Q: What does r2SCAN give for PrAuIn(10-11) in P-62m?
A: The surface energy is 1.07 J/m^2.